Computed values

r2SCAN meta-GGA predicts that the coincidence interface of Rh(111) with Ti(0001) (CSL-type match of 16:13 surface cells, in-plane rotation 13.9°, Ti strain 1.6% and 1.6%) (remark: an idealized interface) has a shortest Rh-Ti distance across the interface of 2.28 Å.